DFT results

When an O vacancy near the interface of amorphous ZrO2 on amorphous SiO2 (5.6 Å into the amorphous ZrO2 from interface 1, at a site bonded to 3 Zr) is calculated with HISS (remark: one site in one model; shallow levels aren't counted; a lower structure may be missing), the stable charge with the Fermi level at the VBM of amorphous ZrO2 is 2 e and the stable charge with the Fermi level at the CBM of amorphous ZrO2 is 0.00 e.